First-principles data

[r2SCAN] alpha-Al₂O₃, copper–calcium defect pair (Cuᵢ–Ca_Al), global-minimum configuration found for each charge state (remark: the supercell may bias an open shell's anisotropy; not checked against measurements): linear strain dependence of the formation energy under in-plane biaxial tension on (001), defect charge +1, Fermi level pinned at the valence band edge = -426 meV/%, strain derivative of the defect formation energy for uniaxial stress along [100] (tensile strain positive), charge state +1, E_F at the VBM, minimum over defect orientations = -158 meV/%, strain coefficient of the formation energy (tension positive) for uniaxial loading along [100] with free lateral relaxation, most positive over orientations, charge +1, Fermi level at E_V = -137 meV/%